* Fe2PtCo [Pmmm], (110) surface, 6.3 Å film: PBEsol (remark: doubtful) spin polarization near the Fermi level -63.91 %